Crystal  Symmetry  Case  Functional  Remark  Result
Cr on S's site in free-standing monolayer 2H-MoS2  -  -  HSE06  such sites, shapes and spins missed their lab check  net spin moment (charge +1) 5 μB; distance from the Cr atom to its nearest neighbour, Mo (charge +1) 2.88 Å; Bader charge of the Cr atom (charge +1) 0.75 e; distance from the Cr atom to its nearest neighbour, Mo (charge 0) 2.77 Å; Bader charge of the Cr atom (charge 0) 0.73 e; distance from the Cr atom to its nearest neighbour, Mo (charge -1) 2.74 Å
cobalt disilicide (CoSi2)  Fm-3m  freestanding 2.45-nm-thick (111)-oriented thin film, [1-21] transport at 300 K, 24 atomic layers, two Si-terminated surfaces with an as-cut outer Si–Co interlayer distance of 0.77 Å  r2SCAN  not checked against measurements  ballistic conductance per width 24.6 G₀/nm; ballistic conductance per cross-sectional area 0.776 ×10¹⁵ S/m²; ratio to the bulk's ballistic conductance per area 0.955; ratio to the bulk's conductivity (at the same constant relaxation time) 0.776
SiO2 on (1-100)-oriented SiC (4H polytype)  -  O atom (bonded to 2 Si at 1.63 to 1.64 Å with an angle of 125°; 3.0 Å from the defect's centre; 2.8 Å into the amorphous SiO2 from the interface) at a Si dangling bond (backed by three C) with added F (charge 0; 0.3 Å into the amorphous SiO2 from the interface) in a stack  r2SCAN ΔSCF on HSE06 geometries  atoms' shifts narrowly missed their lab check; one small model of the interface  core-level O 1s binding-energy shift (relative to the mean line inside the amorphous SiO2 without the defect) -0.36 eV
Si(100)(2×1) with H–Si–Si–H dimers after taking up 0.8 × 10¹⁴ HF/cm²  -  recoil ejection of F from the surface, fluorine at the very top of the slab, attached through 1 F–Si bond, recoiling perpendicularly outward, 0 K, 1.18 nm² cell  r2SCAN  -  length of its F-Si bond to the surface (before the kick) 1.62 Å; Bader charge of the kicked F (before the kick) -0.86 e
stack of α-In2Se3 (fourfold side down), α-In2Se3 (fourfold side down) and α-In2Se3 (fourfold side up) (bottom to top) in AbBcA CbBaC AcBbA stacking  -  site order: bottom to top, uppercase = anion  optB86b-vdW  not checked against measurements; rough, as the gap is nearly or fully closed  spacing between the facing atomic planes of layers 1 and 2 (from the bottom) 2.972 Å; spacing between the facing atomic planes of layers 2 and 3 (from the bottom) 3.004 Å
breaking of the Si-Si bond by OH⁻ in aqueous solution (silicon below its native oxide modeled as the cluster Si(OSiH3)2(SiH3)-SiH3)  -  3 added explicit waters, c(etchant) = 1 mol/L, along the associative path  ωB97M-V/C-PCM//B3LYP-D4  this method missed its lab check; rough, as its top isn't a saddle  Gibbs energy barrier at 25 °C (largest rise from the reactants or any minimum reached first) 43.0 kJ/mol; log10 of the Eyring rate per bond in s⁻¹ (25 °C, 1 mol/L of etchant) 5.3
InMe3 adsorbed on bare β-Mo2N(001)  -  undissociated, 0.69 molecules/nm²  r2SCAN+rVV10  this method missed its lab check; the surface is metastable, as it has a lower form; at best metastable, as a reacted form is lower in r2SCAN+rVV10  adsorption energy (negative if bound) -2.51 eV
lutetium monosilicide (LuSi)  Cmcm  -  r2SCAN + Boltzmann transport  this method missed its lab check  phonon-limited resistivity at 373 K (along a) 66.7 μΩ cm; phonon-limited resistivity at 373 K (along b) 40.2 μΩ cm; phonon-limited resistivity at 373 K (along c) 12.1 μΩ cm; phonon-limited resistivity at 373 K (averaged over directions) 24.5 μΩ cm
H2O(a) + Cl(a) → HCl(a) + OH(a) on C54 TiSi2(111) (Si-terminated)  -  -  rev-vdW-DF2  not checked against measurements  reaction energy (each species adsorbed separately) 0.27 eV
breakup of surface-bound SiH2CH3 into an adsorbed SiHCH3 fragment and one hydrogen adatom on the scandium/silicon-terminated (010) face of ScSi (c the shortest axis, b the longest)  -  -  harmonic transition-state theory on rev-vdW-DF2  this method missed its lab check on barriers; the program warned about an electronic state  log10 of the forward rate constant in s⁻¹ (200 °C) 10.3; log10 of the forward rate constant in s⁻¹ (300 °C) 10.6; log10 of the forward rate constant in s⁻¹ (400 °C) 10.9; log10 of the backward rate constant in s⁻¹ (300 °C, per site at unit coverages) 9.6
gas-phase dissociative electron attachment e⁻ + TaF5(NCMe) → TaF5⁻ + MeCN  -  NCMe: acetonitrile  PBE0-D3(BJ)//ωB97X-D3(BJ)  not checked against measurements  thermochemical threshold energy at 0 K -0.17 eV
alpha-aluminum fluoride  R-3c  W atom occupying an Al lattice site  r2SCAN  the spin is unsure  unpaired electrons (charge +3) 0.0; unpaired electrons (charge +2) 1; unpaired electrons (charge +1) 2; unpaired electrons (charge 0) 3; unpaired electrons (charge -1) 2; unpaired electrons (charge -2) 3
Ti3Rh2In3  P-62m  r2SCAN-relaxed structure  HSE06 + Boltzmann transport with a constant relaxation time  the same calculation in r2SCAN missed its lab check on Hall coefficients for a constant mean free path; a component's sign depends on the scattering that is assumed; so anisotropic that a polycrystal's value can lie far from the mean  ordinary weak-field Hall coefficient at 295 K (negative if electron-like) (field along a) 4.97 ×10⁻¹⁰ m³/C; ordinary weak-field Hall coefficient at 295 K (negative if electron-like) (field along c) -15.3 ×10⁻¹⁰ m³/C; ordinary weak-field Hall coefficient at 295 K (negative if electron-like) (averaged over directions) -1.79 ×10⁻¹⁰ m³/C
beta-silicon nitride  -  N vacancy defect next to an O atom occupying a N lattice site, charge +1, spin 1/2, on the N site with 3 Si at a mean 1.73 Å and the N site with 3 Si at a mean 1.74 Å, about Cs symmetry, nucleus: N with 3 Si at 1.71 to 1.75 Å, 3.6 Å from the atom with the most spin, mean of 2 alike  r2SCAN on HSE06 geometries  this charge is never the stable one; in a test radical the isotropic part was over 25% off the all-electron value  isotropic ¹⁴N hyperfine coupling a 8.43 MHz; axial ¹⁴N hyperfine coupling b (A∥ = a + 2b) 1.21 MHz
2H-aluminum nitride  -  As atom occupying an Al lattice site, charge -1, spin 1/2, about Cs symmetry, nucleus: Al with 4 N at 1.87 to 1.88 Å, 3.2 Å from the atom with the most spin, mean of 2 alike  HSE06  this charge is never the stable one  quadrupole coupling eQVzz/h of ²⁷Al 2.82 MHz; field-gradient asymmetry η 0.09; net spin on the atom (in its Voronoi cell) 0.003 electrons; net s spin on the atom (in its PAW sphere) 0.001 electrons; net d spin on the atom (in its PAW sphere) 0.001 electrons
a-InGaZnO4 (cooling rate 3 K/ps)  -  Ga atom (bonded to 4 O at 1.82 to 1.89 Å), pristine, quenched model 7  LAK on r2SCAN geometries  such values missed their lab check; a learned potential made the glass  quadrupole coupling C_Q of ⁷¹Ga 16.0 MHz
o-phase Hf0.5Zr0.5O2 with W(001) top and bottom electrodes and 6.0 added O per nm²  -  O vacancy (3.9 Å into the orthorhombic Hf0.5Zr0.5O2 from the electrode's outer plane that the polarization points away from; nearest its centre are O at 2.0 Å, O at 2.1 Å and O at 2.1 Å) in a stack  PBEsol on r2SCAN geometries  atoms' shifts narrowly missed their lab check; one small model of the interface; the stack has a lower, rebuilt form; includes a wider rearrangement of the stack  initial-state Zr 3d binding-energy shift caused by the defect (one atom 3.2 Å from the defect's centre) -0.22 eV; initial-state Hf 4f binding-energy shift caused by the defect (one atom 3.5 Å from the defect's centre) 0.25 eV; initial-state O 1s binding-energy shift caused by the defect (one atom 3.5 Å from the defect's centre) -0.02 eV; initial-state O 1s binding-energy shift caused by the defect (one atom 3.8 Å from the defect's centre) 0.08 eV
amorphous In-Ga oxide (In:Ga = 1:1)  -  O atom (bonded to 2 In and 2 Ga; 3.14 Å from the defect) at interstitial H (charge +1; as a hydroxyl; nearest metals Ga at 2.5 Å, Ga at 2.6 Å, In at 2.7 Å, In at 3.0 Å and In at 3.0 Å)  r2SCAN  such values missed their lab check; a learned potential made the glass  quadrupole coupling C_Q of ¹⁷O 2.43 MHz; field-gradient asymmetry η 0.72
gas-phase reaction GeF4 → GeF3 + F  -  -  CCSD(T)//PBE0-D3(BJ)  -  bond dissociation enthalpy at 298 K 526.0 kJ/mol
amorphous InGaZnO_x (In/Ga/Zn molar ratio 1/2/1)  -  In atom (bonded to 5 O; to 6 O without the defect; 3.68 Å from the defect) at an O vacancy holding one H (charge -1; as H on metal; the missing O was bonded to 3 In and 1 Ga; nearest metals Ga at 2.3 Å, In at 2.3 Å, In at 2.4 Å, In at 2.5 Å and Zn at 3.1 Å)  r2SCAN  not checked against measurements; a learned potential made the glass; it may ionize in a larger cell; metals trap two of the electrons, and in HSE06 such forms are almost never as stable as charge +1; includes a lasting rearrangement of the glass; without the cell's charged background, about 0.2 eV higher per unit of positive charge; with the core hole its sign may differ  initial-state In 1s binding-energy shift (relative to its element's mean in the defect-free film) 0.22 eV; initial-state In 1s binding-energy shift (relative to the same atom without the defect) -0.07 eV
zincblende GaN with 18.8% Si and 6.25% charge-compensating vacancies on the cation sublattice  -  zero stress, one Ga36Si9N48 special quasirandom structure (SQS)  r2SCAN+rVV10  not checked against measurements  energy relative to the wurtzite phase 33.7 meV per formula unit
excess hydrogen atom in a-Ta4N5  -  averaged over cells, tunneling neglected  r2SCAN + harmonic transition-state theory  not checked against measurements; for H in metallic glasses such barriers are mostly above the measured ones; a learned potential made the glass; may be off by several orders of magnitude  log10 of the diffusivity in m²/s (25 °C) -37.0; log10 of the diffusivity in m²/s (100 °C) -30.8; log10 of the diffusivity in m²/s (400 °C) -19.9
a regular O atom near the interface of amorphous Al2O3 on amorphous InGaZnO4  -  2.0 Å into the amorphous Al2O3 from interface 1, total charge +1, reaction: O-H → H on another O, sought towards the channel's middle  HSE06 + transition-state theory with a kT/h prefactor  one path at one site in one model; not checked against measurements  log10 of the zero-point-corrected reverse rate per second (at 125 °C) 9.7; log10 of the zero-point-corrected reverse rate per second (at 400 °C) 11.3
the gas-phase reaction W(NEtMe)6 + H2O → W(NEtMe)5(OH) + HNEtMe  -  -  PBE0-D3(BJ)  -  magnitude of the transition state's imaginary frequency 200 cm-1; O-H distance in the transition state (breaking bond) 1.321 Å; W-N distance in the transition state (breaking bond) 2.497 Å; N-H distance in the transition state (forming bond) 1.129 Å; W-O distance in the transition state (forming bond) 2.807 Å